HgSnSb2Te5 (P3m1) by rev-vdW-DF2 => heat of formation -0.14 eV per atom
TiFeCl6, 2D sheet by optB86b-vdW (remark: doubtful: it includes the strain energy of another functional's geometry) => heat of formation -1.35 eV per atom
Pb2HfTaO6 (Fm-3m) by MACE-MPA-0 (machine-learned potential) => heat of formation -2.47 eV per atom
HfTi (Cm) by GGA-PBEsol => heat of formation 0.04 eV per atom